## SrCl2 in Pnnm
PBEsol results
remark: doubtful: the cell may not be fully relaxed
⟨ε∞⟩: 2.652
measured: SrCl2 (fluorite, Fm-3m): electronic permittivity 2.72 (low temperature)

## trigonal In2GaAsSb2 in P3m1
r²SCAN+D4 results
formation enthalpy: -0.24 eV per atom